optB88-vdW//rev-vdW-DF2 gives the reaction MoCp2Cl2* + AlH2* → MoCp2Cl* + AlH2Cl* on Mo(110) (remark: this method puts whole depositions too far uphill) a reaction energy relative to isolated adsorbed species, without coadsorbate interactions of -2.91 eV.

optB88-vdW//r2SCAN+rVV10 gives the reaction [CHO2]* + HfCl4 → Cl* + [CHO2]HfCl3* at a full inhibitor layer of HCOOH (bound by HCOOH + OH* → CHO2* + H2O; 6.7 per nm²), less one molecule per cell, on amorphous HfO2 with 6.7 OH per nm² (1.19 nm² cell) (remark: not checked against measurements; in the adsorbed product the ligand only bridges to the surface; one patch of a glass that a learned potential made; other bonds change too) a ΔE, separated reactants → adsorbed products of -1.27 eV.

HSE06-D3(BJ)//r2SCAN+rVV10 gives the reaction [C2H3O2]* + MoO2Cl2 → Cl* + [C2H3O2]MoO2Cl at a full inhibitor layer of acetic acid (bound by AcOH + OH* → C2H3O2* + H2O; 3.4 per nm²) on amorphous SiO2 with 4.1 OH per nm² (1.45 nm² cell) (remark: not checked against measurements; one patch of a glass that a learned potential made; the slab has a lower form) a reaction energy from the separated reactants to the separated products of 0.29 eV.

rev-vdW-DF2 predicts that the reaction C2H4* → 2 CH2* on Si-terminated MnP-type RhSi(011) (axes b < a < c) (remark: not checked against measurements) has a reaction energy relative to isolated adsorbed species, without coadsorbate interactions of 0.51 eV.

r2SCAN+rVV10 predicts that the reaction O-H* + O-Si(OEt)3* → (O)2Si(OEt)2* + EtOH (later ligand exchange; following O-H* + Si(OEt)4 → O-Si(OEt)3* + EtOH; the grafted Si is bonded to one O of the surface) on hydroxyl-covered α-Al2O3(0001) surface bearing 15.3 bridging OH groups nm⁻² (1.37 nm² simulation cell) (remark: not checked against measurements) has a reaction energy with products at infinite separation of 1.10 eV, a reaction energy to the separated products at the best site found of 1.04 eV, an E_rxn, adsorbed final state, no desorption of 0.37 eV and an energy required to desorb the gaseous product of 0.73 eV.

r2SCAN+rVV10//rev-vdW-DF2 predicts that the reaction RhCp(CO)2* → Rh(cyclo[CCHCHCHCH])(CO)2* + H* on Al/Rh-terminated RhAl(110) (remark: this method puts whole depositions too far uphill) has a reaction energy relative to isolated adsorbed species, without coadsorbate interactions of -0.18 eV.

RPBE//rev-vdW-DF2 gives the reaction Al(CH3)* → Al* + CH3* on W(110) (remark: this method puts whole depositions too far uphill) a reaction energy relative to isolated adsorbed species, without coadsorbate interactions of 0.35 eV.

optB88-vdW//rev-vdW-DF2 predicts that the reaction WOF2* → WF2* + O* on Si-terminated tetragonal WSi2(112) (remark: this method puts whole depositions too far uphill; the surface itself rearranges) has a reaction energy relative to isolated adsorbed species, without coadsorbate interactions of -0.22 eV.

r2SCAN+rVV10//rev-vdW-DF2 predicts that the reaction of adsorbed SiF with adsorbed H to give adsorbed HF and adsorbed Si on the (111) surface of NiSi terminated by both Ni and Si (remark: not checked against measurements) has a reaction energy relative to isolated adsorbed species, without coadsorbate interactions of 1.97 eV.

optB88-vdW//rev-vdW-DF2 gives the bond scission of adsorbed CCHCHO that gives CCHCO* and H* on copper (111) (remark: not checked against measurements) a reaction energy relative to isolated adsorbed species, without coadsorbate interactions of 0.87 eV.

RPBE//rev-vdW-DF2 gives the surface reaction Ta(CH3C(CH2)(CH3)N)(ads) → Ta(ads) + CH3C(CH2)(CH3)N(ads) on Al3Ta(110) (Al termination) (remark: this method puts whole depositions too far uphill) a reaction energy relative to isolated adsorbed species, without coadsorbate interactions of 1.28 eV.

RPBE//rev-vdW-DF2 predicts that the carbon-depositing step CNC* → CN* + C* on the (111) face of nickel (remark: not checked against measurements) has a reaction energy relative to isolated adsorbed species, without coadsorbate interactions of -0.32 eV.